At the rVV10 level, MoW3S8 (P-6m2) (remark: without LO-TO splitting) shows a highest zone-center phonon of 424 cm-1.
According to HSE06, FeIn2 (Fmmm) (remark: not the ground state) has a magnetic moment of 0.00 μB/atom.